| Compound | Symmetry | Method | Formation energy [eV/atom] |
|---|---|---|---|
| LiFe3O4 | P-1 | r2SCAN+U | -1.67 |